Crystal; Space group; Case; Functional; Remark; Result
AgSbTe2; P-3m1; neutral Ag vacancy (site 1 of 2), 36-atom cell; r²SCAN+SOC; -; DOS within ~0.4 eV of EF 0.495 states/eV per atom
tetragonal Ni₆VSi; P4/mmm; platinum at the nickel position (Pt_Ni) (next to 8 Ni and 4 Si), Pt doping level: 8.33%; r²SCAN+rVV10; doubtful: the average over energy may be far from the value at the Fermi level itself, and can even change the other way; DOS within ~0.4 eV of EF 0.788 states/eV per atom
cubic Ni₄PdV; F4̄3m; -; r²SCAN+SOC; -; DOS within ~0.4 eV of EF 0.947 states/eV per atom
Hf3Zr3FeSe2; P31m; -; mBEEF; -; DOS within ~0.4 eV of EF 0.665 states/eV per atom
tetragonal Pt₅GeP; P4/mmm; -; BLYP; -; DOS within ~0.4 eV of EF 0.449 states/eV per atom
tetragonal Ir₂SrSi₂; I4/mmm; -; r²SCAN-L; -; DOS within ~0.4 eV of EF 0.276 states/eV per atom
rhombohedral Mn₃CrMo₂; R3̄m; nickel at the chromium position (NiCr), 1/4 substitution; BLYP; -; DOS within ~0.4 eV of EF 1.321 states/eV per atom
monoclinic NiPdTa₂Si₄; Pm; -; DFT-PBEsol; -; DOS within ~0.4 eV of EF 0.399 states/eV per atom
orthorhombic GaZn₃Pt₄Sr₂; C222; -; MS-B86bl; -; DOS within ~0.4 eV of EF 0.332 states/eV per atom
hexagonal VMo₃Se₈; P6̄m2; chromium at the molybdenum position (Cr_Mo) (site 2 of 2), 1/9 substitution; DFT (LDA); -; "DOS within ~0.4 eV of EF 0.205 states/eV per atom; near-EF spin polarization -9.21 %; net spin magnetization integrated over the cell 2.393 μB; largest atomic spin magnetic moment 0.963 μB"
trigonal Al₄Ti₈CN₃; P3̄m1; oxygen at the nitrogen position (ON) (site 2 of 2), O doping level: 16.7%; DFT-r2SCAN; -; DOS within ~0.4 eV of EF 0.430 states/eV per atom
tetragonal Ru₄V₃Sc; P4/mmm; -; DFT-HSE06; -; DOS within ~0.4 eV of EF 0.783 states/eV per atom
IrB3; P63/mmc; neutral Ir vacancy, 32-atom cell; DFT-PBEsol; -; DOS within ~0.4 eV of EF 0.316 states/eV per atom
tetragonal CuIr₄La₂Si₃; P4̄m2; neutral iridium-site vacancy (VIr) (site 1 of 3), simulation box of 30 atoms; DFT-r2SCAN; -; DOS within ~0.4 eV of EF 0.528 states/eV per atom
TaGe2; P3112; -; AM05; -; DOS within ~0.4 eV of EF 0.317 states/eV per atom
hexagonal CoTi₃Zr₃Se₂; P6̄2m; -; DFT-PBEsol; -; "DOS within ~0.4 eV of EF 0.827 states/eV per atom; Voigt–Reuss–Hill shear modulus 79.76 GPa; E_Hill 202.3 GPa; C11 236.1 GPa; C12 89.47 GPa; C13 106.4 GPa"
hexagonal Pd₂Co₃; P6̄m2; iridium at the cobalt position (IrCo) (site 2 of 4), Ir doping level: 5.56%; DFT-PBEsol; -; "DOS within ~0.4 eV of EF 1.140 states/eV per atom; near-EF spin polarization -43.96 %; net spin magnetization integrated over the cell 33.48 μB; largest atomic spin magnetic moment 2.027 μB"
tetragonal MnLaGe; P4/nmm; neutral manganese-on-lanthanum antisite (MnLa), simulation box of 24 atoms; DFT-PBEsol; -; "DOS within ~0.4 eV of EF 0.949 states/eV per atom; near-EF spin polarization -36.71 %; net spin magnetization integrated over the cell 18.21 μB; largest atomic spin magnetic moment 3.370 μB"
tetragonal Al₄ZnCu₃La₂; P4̄m2; neutral zinc-on-copper antisite (ZnCu) (4-fold site), simulation box of 30 atoms; DFT-r2SCAN; -; DOS within ~0.4 eV of EF 0.500 states/eV per atom
tetragonal CuBa₂TeO₆; I4/mmm; neutral oxygen-site vacancy (VO) (5-fold site), simulation box of 30 atoms; DFT-HSE06; -; "DOS within ~0.4 eV of EF 0.056 states/eV per atom; near-EF spin polarization -36.83 %; net spin magnetization integrated over the cell 2.157 μB; largest atomic spin magnetic moment 0.690 μB"
monoclinic Ni₃Co₃Fe₄; Pm; neutral cobalt-site vacancy (VCo) (next to 4 Co, 2 Fe and 6 Ni), simulation box of 40 atoms; DFT-r2SCAN; doubtful: the cells may differ in a second way, such as a distortion that only some of them made, so their differences needn't come from the stated change; "DOS within ~0.4 eV of EF 0.751 states/eV per atom; near-EF spin polarization -65.85 %; net spin magnetization integrated over the cell 73.58 μB; largest atomic spin magnetic moment 3.030 μB"
YScAg4; Cmmm; neutral Ag vacancy (next to 5 Ag, 2 Sc and 3 Y), 36-atom cell; DFT-r2SCAN; -; DOS within ~0.4 eV of EF 0.427 states/eV per atom
monoclinic TiTa₃C₃Si; Cm; neutral tantalum-site vacancy (VTa) (site 3 of 3), simulation box of 24 atoms; DFT-PBEsol; -; DOS within ~0.4 eV of EF 0.321 states/eV per atom
CaCu7O12; Im-3; neutral H interstitial, 40-atom cell; r²SCAN+D3(BJ)-ATM; -; DOS within ~0.4 eV of EF 0.366 states/eV per atom
tetragonal Sn₇Fe₅; I4mm; indium at the tin position (InSn) (site 1 of 3), 1/21 substitution; DFT (LDA); -; "DOS within ~0.4 eV of EF 0.748 states/eV per atom; near-EF spin polarization -29.65 %; net spin magnetization integrated over the cell 31.7 μB; largest atomic spin magnetic moment 2.385 μB"
tetragonal MnCu₄Te₄; I4̄2m; bismuth at the tellurium position (BiTe), 1/16 substitution; DFT-r2SCAN; -; "DOS within ~0.4 eV of EF 0.462 states/eV per atom; near-EF spin polarization 18.86 %; net spin magnetization integrated over the cell 14.64 μB; largest atomic spin magnetic moment 4.140 μB"
rhombohedral CoFe₃Si₄; R3; gold at the iron position (AuFe), 1/12 substitution; DFT-r2SCAN; -; "DOS within ~0.4 eV of EF 0.402 states/eV per atom; near-EF spin polarization -25.21 %; net spin magnetization integrated over the cell 9.325 μB; largest atomic spin magnetic moment 1.468 μB"
monoclinic Hf₈C₄N₃; C2/m; niobium at the hafnium position (NbHf) (next to 4 C and 1 N), 1/16 substitution; DFT-PBEsol; -; DOS within ~0.4 eV of EF 0.243 states/eV per atom
rhombohedral ZnCo₂RhSc₄; R3̄m; iridium at the rhodium position (IrRh), 1/4 substitution; DFT-PBEsol; -; "DOS within ~0.4 eV of EF 0.576 states/eV per atom; net spin magnetization integrated over the cell 0.000 μB; largest atomic spin magnetic moment 0.000 μB"
orthorhombic Al₃Ti₂Hf₂; Cmmm; -; DFT-HSE06; -; DOS within ~0.4 eV of EF 0.396 states/eV per atom
orthorhombic InGa₂B₃AsSb₅; Pmm2; -; BEEF-vdW; -; DOS within ~0.4 eV of EF 0.091 states/eV per atom
CrB-type ScSi; -; iridium at the silicon position (IrSi), 1/14 substitution; MS1; -; DOS within ~0.4 eV of EF 0.537 states/eV per atom